First-principles data

We ran DFT (LDA) on Cs2TiBrI2Cl3 in Cm and found that its mean distance from I to its nearest neighbour is 2.757 Å and its mean distance from Cl to its nearest neighbour is 2.304 Å.